LAK ΔSCF on r2SCAN geometries run on low-density a-InGaZnO4 model with ρ = 4.75 g·cm⁻³, Zn atom (neighbours O at 1.89, 1.91 and 2.20 Å; H at 1.65 Å; nearest metal Ga at 2.96 Å; 1.65 Å from the defect) at an O vacancy holding one H (charge +1; as H on metal; the missing O was bonded to 1 In, 1 Ga and 2 Zn; nearest metals Zn at 1.7 Å, Zn at 1.9 Å, Ga at 2.2 Å, In at 2.5 Å and Zn at 3.1 Å) (remark: not checked against measurements; a learned potential made the glass; without the cell's charged background, about 0.2 eV higher per unit of positive charge) finished: Zn 2p BE shift vs. mean Zn BE of the defect-free film = 0.38 eV